| compound | symmetry | case | functional | isotropic ¹⁷O hyperfine constant A$_{iso}$ [MHz] | ¹⁷O anisotropic HFCC A$_{aniso}$ (A∥ = A$_{iso}$ + 2A_aniso) [MHz] | quadrupolar coupling constant χ of oxygen-17 [MHz] | electric field gradient asymmetry parameter | site spin magnetisation (Voronoi-cell integration) [electrons] | N$_{p}$↑ − N$_{p}$↓ in the atom's PAW sphere [electrons] |
|---|---|---|---|---|---|---|---|---|---|
| monoclinic HfO$_{2}$ | P2$_{1}$/c | complex formed by a vacant O site and substitutional W on the Hf site, charge -1, spin 3/2, on the O site with 3 Hf at a mean 2.08 Å, about C1 symmetry, nucleus: O with 2 Hf at 2.03 to 2.13 Å and 1 W at 2.07 Å, 2.07 Å from the atom with the most spin | HSE06 hybrid DFT | 1.42 | 2.17 | -2.31 | 0.54 | 0.123 | 0.033 |